Computed values

| crystal | symmetry | case | theory | remark | surface energy σ [J m-2] |
|---|---|---|---|---|---|
| CoNiSi | Pnma, no. 62 | (110) surface, slab thickness = 8.8 Å | r2SCAN+rVV10 | - | 2.46 |
| YNbO<sub>4</sub> (yttrium niobate) | P2/c, no. 13 | (010) surface, slab thickness = 5.4 Å | BEEF-vdW | doubtful: it includes the strain energy of another functional's geometry | 1.18 |
| Ag<sub>3</sub>Cu | P4/nmm, no. 129 | (100) surface, slab thickness = 4.3 Å | HSE06 | doubtful: it includes the strain energy of another functional's geometry | 0.99 |
| Hf2Te | C2/m | (100) surface, 7.5 Å film | GGA-PBEsol | - | 0.96 |
| VMoC | P3m1, no. 156 | (11-20) surface, slab thickness = 4.4 Å | HSE06 | doubtful: it includes the strain energy of another functional's geometry | 3.52 |
| La2S3 | C2/m | (010) surface, 6.3 Å film | PET-MAD-S 1.6 (machine-learned potential) | - | 0.54 |
| Ag3O4 | P21/c | (010) surface, 4.6 Å film | r²SCAN | - | 1.14 |
| Ag3Al4 | R-3m | (10-11) surface, 7.6 Å film | EAM (force field) | - | 1.05 |
| La<sub>6</sub>Ag<sub>5</sub>Al | Cmmm, no. 65 | (010) surface, slab thickness = 8.0 Å | BLYP | doubtful: it includes the strain energy of another functional's geometry | 0.62 |
| In<sub>5</sub>N<sub>2</sub>PAs<sub>2</sub> | R3m, no. 160 | (11-20) surface, slab thickness = 5.9 Å | r2SCAN+SOC | doubtful: it includes the strain energy of another functional's geometry | 0.58 |
| LaPdHg | P-62m, no. 189 | (10-10) surface, slab thickness = 20.0 Å | PET-OMAD-S (machine-learned potential) | - | 1.01 |
| LiLa2O3H | Immm | (010) surface, 3.7 Å film | MACE-MPA-0 (machine-learned potential) | - | 0.79 |